crystal	case	functional	remark	valence band maximum below the vacuum level [eV]
Sn2CO2	atomically thin sheet, +6% in-plane biaxial strain	DFT (PBEsol)	-	6.88
TiMo3S6Se2	atomically thin sheet, +2% in-plane biaxial strain	DFT (PBE)	doubtful	5.86
Bi2Sb2Te3Se3	atomically thin sheet, +0.8% in-plane biaxial strain	DFT (PBE)	-	5.36
Ge4P2BrCl	atomically thin sheet	DFT (LDA)	doubtful	5.60
germanium(II) selenide	atomically thin sheet, +1.5% in-plane biaxial strain	r2SCAN+rVV10	-	4.89
molybdenum(IV) selenide	atomically thin sheet	rVV10	-	5.45
Sn3S2Se4	sheet	DFT (PBE)	doubtful	6.22
thallium monoiodide	atomically thin sheet, +6% in-plane biaxial strain	DFT (LDA)	-	5.68
Bi2SeTe2	sheet	PBEsol+SOC	doubtful	5.71
BiGe2SbS5	atomically thin sheet	DFT (PBEsol)	doubtful	5.55
BiSbSTe2	atomically thin sheet	DFT (LDA)	doubtful	5.09
GeSb2S4	atomically thin sheet	rev-vdW-DF2	doubtful	6.22
BiSbSe3	atomically thin sheet, +4.8% in-plane biaxial strain	DFT (PBE)	-	5.93
LaOBiS2	atomically thin sheet, +3% in-plane biaxial strain	DFT (PBEsol)	-	5.51
plumbous iodide	atomically thin sheet, +1% in-plane biaxial strain	TPSS	-	6.58
PtSe2	sheet	DFT (r2SCAN)	-	5.96
Ga2In2SeTe5	sheet	DFT (PBEsol)	doubtful	4.37
Al4Se3S	sheet	HSE06@PBE	-	6.32
MoTe2	sheet, +1% biaxial strain in its plane	DFT (PBEsol)	-	4.99
CdGeI6	atomically thin sheet	WC	-	6.02
InSbS3	sheet, on the lattice of InSbSe3	DFT (PBEsol)	doubtful	5.85
BiScSeTe2	sheet, +2.4% uniaxial strain along a shortest lattice vector	DFT (PBE)	-	5.41
diantimony tritelluride	atomically thin sheet	hybrid DFT (HSE06)	-	5.18
GeSSe	atomically thin sheet, +2% in-plane biaxial strain	LAK	doubtful	6.68